{"compound": "rhombohedral LaMgCu2", "space_group": "R-3m", "method": "r²SCAN", "intensity reflection coefficient at 450 nm [%]": 48, "intensity reflection coefficient at 550 nm [%]": 57, "intensity reflection coefficient at 633 nm [%]": 60, "intensity reflection coefficient at 650 nm [%]": 60}
{"compound": "monoclinic ZrPdSi", "space_group": "P21/m", "method": "r²SCAN", "intensity reflection coefficient at 450 nm [%]": 49, "intensity reflection coefficient at 550 nm [%]": 53, "intensity reflection coefficient at 633 nm [%]": 54, "intensity reflection coefficient at 650 nm [%]": 54}